Calculated properties

According to harmonic transition-state theory on r2SCAN+rVV10//rev-vdW-DF2, the reaction SiCl3* → SiCl2* + Cl* on Si-terminated NiSi2(111) (remark: the same calculation in rev-vdW-DF2 missed its lab check on barriers) has a log10 of the rate constant of the forward reaction in s⁻¹ at 200 °C of 1.8, a log10 of the rate constant of the forward reaction in s⁻¹ at 300 °C of 3.7, a log10 of the rate constant of the forward reaction in s⁻¹ at 400 °C of 5.0 and a log10 of the reverse reaction rate per site in s⁻¹ at unit coverages and 300 °C of 4.6.